{"compound": "an isolated pair of neutral F and Kr atoms", "system": "lowest electronic state found, relative to the separate atoms", "method": "scalar-relativistic MP2", "remark": "not checked against measurements", "E_int at R = 1.6 Å [eV]": 3.241, "E_int at R = 1.8 Å [eV]": 1.311, "E_int at R = 2 Å [eV]": 0.637, "E_int at R = 2.2 Å [eV]": 0.310, "E_int at R = 2.4 Å [eV]": 0.132}
{"compound": "single gas-phase pair of neutral F and Se atoms", "system": "lowest-energy state found, with respect to the isolated atoms", "method": "scalar-relativistic LDA", "remark": "not checked against measurements", "E_int at R = 1 Å [eV]": 36.82, "E_int at R = 1.1 Å [eV]": 18.39, "E_int at R = 1.2 Å [eV]": 7.746, "E_int at R = 1.3 Å [eV]": 1.646, "E_int at R = 1.4 Å [eV]": -1.782, "E_int at R = 1.5 Å [eV]": -3.624}
{"compound": "single gas-phase pair of neutral K and Zn atoms", "system": "lowest-energy state found, with respect to the isolated atoms", "method": "scalar-relativistic CCSD(T)", "remark": "not checked against measurements", "E_int at R = 0.5 Å [eV]": 1091.6, "E_int at R = 0.6 Å [eV]": 580.1, "E_int at R = 0.7 Å [eV]": 328.6, "E_int at R = 0.8 Å [eV]": 200.8, "E_int at R = 0.9 Å [eV]": 129.8, "E_int at R = 1 Å [eV]": 86.55}
{"compound": "single gas-phase pair of neutral B and Zr atoms", "system": "lowest-energy state found, with respect to the isolated atoms", "method": "scalar-relativistic LDA", "remark": "not checked against measurements", "E_int at R = 0.9 Å [eV]": 56.57, "E_int at R = 1 Å [eV]": 33.00, "E_int at R = 1.1 Å [eV]": 18.89, "E_int at R = 1.2 Å [eV]": 9.980, "E_int at R = 1.3 Å [eV]": 4.518, "E_int at R = 1.4 Å [eV]": 1.061}
{"compound": "single gas-phase pair of neutral Cu and Ga atoms", "system": "lowest-energy state found, with respect to the isolated atoms", "method": "scalar-relativistic ωB97M-V", "remark": "not checked against measurements", "E_int at R = 0.6 Å [eV]": 771.9, "E_int at R = 0.7 Å [eV]": 452.6, "E_int at R = 0.8 Å [eV]": 268.9, "E_int at R = 0.9 Å [eV]": 163.6, "E_int at R = 1 Å [eV]": 98.63, "E_int at R = 1.1 Å [eV]": 59.53}
{"compound": "single gas-phase pair of neutral Y and Pt atoms", "system": "lowest-energy state found, with respect to the isolated atoms", "method": "scalar-relativistic r²SCAN", "remark": "not checked against measurements; lacks spin-orbit coupling, which matters here", "E_int at R = 1.8 Å [eV]": -0.851, "E_int at R = 2 Å [eV]": -4.465}
{"compound": "an isolated pair of neutral Li and Sb atoms", "system": "lowest electronic state found, relative to the separate atoms", "method": "scalar-relativistic LDA", "remark": "not checked against measurements", "E_int at R = 0.1 Å [eV]": 10191.2, "E_int at R = 0.125 Å [eV]": 7032.5, "E_int at R = 0.15 Å [eV]": 5129.5, "E_int at R = 0.2 Å [eV]": 3053.7, "E_int at R = 0.25 Å [eV]": 1954.8, "E_int at R = 0.3 Å [eV]": 1296.6}
{"compound": "an isolated pair of neutral Rb and Cs atoms", "system": "lowest electronic state found, relative to the separate atoms", "method": "scalar-relativistic Hartree-Fock", "remark": "not checked against measurements", "E_int at R = 0.8 Å [eV]": 629.2, "E_int at R = 0.9 Å [eV]": 408.7, "E_int at R = 1 Å [eV]": 279.4, "E_int at R = 1.1 Å [eV]": 197.3, "E_int at R = 1.2 Å [eV]": 141.8, "E_int at R = 1.3 Å [eV]": 103.2}